Simulation summary

optB86b-vdW gives the Ta3Te2 (001) surface [No. 139] a work function of 3.90 eV.